Computed values

Formula	Space group	Case	experimental value	Theory	Remark	Result
MgC4H4O4	C2	neutral O vacancy (site 2 of 2), 26-atom cell, from the pure elements	-	DFT (PBE)	doubtful: it includes the strain energy of another functional's geometry	formation enthalpy 4.73 eV
monoclinic TiGeSi	C2/c	(010) surface, 12.5 Å film	-	DFT (PBEsol)	-	near-Fermi-level density of states (DOS, window half-width ≈ 0.2 eV) 0.507 states/eV per atom
PbF2	Fm-3m	(111) surface, 13.8 Å film	bulk PbF2 (CaF2 type, Fm-3m): band gap = 5.0 eV (approximate)	HSE06 hybrid DFT	-	calculated E_g^dir 5.762 eV
hexagonal TiB2	-	neutral N in an interstitial position (N_i), 24-atom cell, Ti-rich	-	PET-OMAD-S (machine-learned potential)	-	formation enthalpy 3.81 eV
CoSn2	-	(101) film, about 8 Å thick, with Bi for the outermost Sn	-	PW91	-	near-Fermi-level density of states (DOS, window half-width ≈ 0.2 eV) 0.821 states/eV per atom
tetragonal LuOCl	P4/nmm	-	-	RPBE	-	volume 20.3 Å3/atom
orthorhombic ordered Ge0.5Si0.5O2	Cmmm	neutral Ge vacancy (V_Ge), 24-atom cell	-	SCAN	-	total magnetization of the cell 3.986 μ_B; maximum site-projected spin moment 0.432 μ_B
hexagonal SiO2	P6_322	neutral O vacancy (V_O) (site 2 of 2), 36-atom cell	undoped SiO2 (amorphous, fused silica): band gap = 9.0 eV (298 K)	PW91	-	calculated maximum gap around the Fermi energy 5.838 eV; calculated gap between the highest occupied and lowest unoccupied levels 5.838 eV
monoclinic RbKSe3	Cm	-	-	HSEsol	-	calculated band gap 1.39 eV
4H-Ge	P63/mmc	(0001) surface, 6.6 Å film, hydrogen-capped	-	HSEsol	-	calculated band gap 1.41 eV
rhombohedral ZnHgSSe	R3m	-	-	DFT (PBEsol)	-	volume 23.9 Å3/atom
Cs2AgSbCl6 double perovskite	-	-	-	DFT (PBEsol)	-	directionally averaged hole effective mass (harmonic mean) 0.369 m_e